Simulation summary

## La2MgAu4Zn3 (P-4m2, #115)
DFT (r2SCAN) results
width of hyperbolic range: 0.00 eV
mean interband ε2 from 800 to 2500 nm: 39

## La9Sb5O5 (P4/n, #85)
r²SCAN+rVV10 results
width of hyperbolic range: 0.20 eV
mean interband ε2 from 800 to 2500 nm: 1.9

## Zr2Se2S (Immm, #71)
DFT (r2SCAN) results
width of hyperbolic range: 0.49 eV
mean interband ε2 from 800 to 2500 nm: 4.8

## Ba2CuZn3 (Fmmm, #69)
DFT (r2SCAN) results
width of hyperbolic range: 0.00 eV
mean interband ε2 from 800 to 2500 nm: 36

## NbBe12 (I4/mmm, #139)
DFT (r2SCAN) results
width of hyperbolic range: 0.00 eV
mean interband ε2 from 800 to 2500 nm: 26

## RbAlSi (P4/nmm, #129)
DFT (r2SCAN) results
width of hyperbolic range: 0.32 eV
mean interband ε2 from 800 to 2500 nm: 3.2

## Ta5WMo4 (P4/mmm, #123)
DFT (r2SCAN) results
width of hyperbolic range: 0.00 eV
mean interband ε2 from 800 to 2500 nm: 29

## Cu8Al (I4/mmm)
DFT (r2SCAN) results
width of hyperbolic range: 0.00 eV
mean interband ε2 from 800 to 2500 nm: 16